{"compound": "Ag2NaInI4", "space_group": "P2/m", "method": "PBEsol", "electron band mass [m_e]": 0.29}
{"compound": "Rb2KAu3Bi2", "space_group": "R-3m, #166", "method": "r2SCAN", "electron band mass [m_e]": 0.32}